amorphous InGaZnO4 of low density (5.24 g/cm³), Ga atom (bonded to 4 O; 3.73 Å from the defect) at interstitial H (charge -1; as a hydroxyl; nearest metals Ga at 2.5 Å, Zn at 2.5 Å, In at 2.7 Å, Zn at 3.0 Å and In at 3.1 Å) | r2SCAN (remark: such values missed their lab check; a learned potential made the glass; it may ionize in a larger cell; metals trap two of the electrons, and in HSE06 such forms are almost never as stable as charge +1; includes a lasting rearrangement of the glass) | ⁷¹Ga QCC (C_Q): 14.6 MHz | asymmetry parameter η of the electric field gradient tensor: 0.27
amorphous multicomponent oxide with In, Ga and Zn cations in a mole ratio of 4:2:3, Ga atom (bonded to 5 O at 1.87 to 1.99 Å), melt-quench model no. 6, without defects | HSE06 on r²SCAN geometries (remark: such values missed their lab check; a learned potential made the glass) | ⁷¹Ga QCC (C_Q): 14.9 MHz
amorphous multicomponent oxide with In, Ga and Zn cations in a mole ratio of 1:1:2, Ga atom (neighbours O at 1.82, 1.85 and 1.89 Å; H at 1.56 Å; nearest metal Ga at 2.97 Å; 1.56 Å from the defect) at interstitial H (charge -1; as H on metal; nearest metals Ga at 1.6 Å, Zn at 2.1 Å, Ga at 2.6 Å, Zn at 2.7 Å and Ga at 3.1 Å) | LAK on r²SCAN geometries (remark: such values missed their lab check; a learned potential made the glass; usually not the lowest form at this charge) | ⁷¹Ga QCC (C_Q): -16.0 MHz | asymmetry parameter η of the electric field gradient tensor: 0.38
amorphous Ga2O3, Ga atom (bonded to 5 O; 3.53 Å from the defect) at interstitial H (charge -1; as H on metal; nearest metals Ga at 1.7 Å, Ga at 1.8 Å, Ga at 2.6 Å, Ga at 3.2 Å and Ga at 3.4 Å) | r2SCAN (remark: such values missed their lab check; a learned potential made the glass; usually not the lowest form at this charge) | ⁷¹Ga QCC (C_Q): 9.6 MHz | asymmetry parameter η of the electric field gradient tensor: 0.82
amorphous multicomponent oxide with In, Ga and Zn cations in a mole ratio of 1:4:1, Ga atom (bonded to 5 O; 3.51 Å from the defect) at interstitial H (charge -1; as a hydroxyl; nearest metals Ga at 2.6 Å, In at 2.7 Å, In at 2.8 Å, In at 2.9 Å and Zn at 2.9 Å) | HSE06 on r²SCAN geometries (remark: such values missed their lab check; a learned potential made the glass; metals trap two of the electrons, and in HSE06 such forms are almost never as stable as charge +1; includes a lasting rearrangement of the glass; the sign means little, as η is near 1) | ⁷¹Ga QCC (C_Q): -15.6 MHz
amorphous multicomponent oxide with In, Ga and Zn cations in a mole ratio of 1:2:1, Ga atom (bonded to 4 O; to 5 O without the defect; 2.49 Å from the defect) at an O vacancy (charge 0; the missing O was bonded to 1 In, 2 Ga and 1 Zn; nearest metals In at 1.4 Å, Ga at 1.8 Å, Zn at 2.5 Å, Ga at 2.5 Å and Ga at 3.5 Å) | HSE06 on r²SCAN geometries (remark: such values missed their lab check; a learned potential made the glass) | ⁷¹Ga QCC (C_Q): -11.8 MHz
amorphous multicomponent oxide with In, Ga and Zn cations in a mole ratio of 1:3:2, Ga atom (neighbours O at 1.84, 1.89, 2.03 and 2.13 Å; H at 1.62 Å; nearest metal Zn at 2.83 Å; 1.62 Å from the defect) at an O vacancy holding one H (charge +1; as H on metal; the missing O was bonded to 3 Ga and 1 Zn; nearest metals Ga at 1.8 Å, Ga at 2.2 Å, Ga at 2.3 Å, Zn at 2.3 Å and Ga at 2.9 Å) | LAK on r²SCAN geometries (remark: such values missed their lab check; a learned potential made the glass; the sign means little, as η is near 1) | ⁷¹Ga QCC (C_Q): 21.3 MHz | asymmetry parameter η of the electric field gradient tensor: 0.92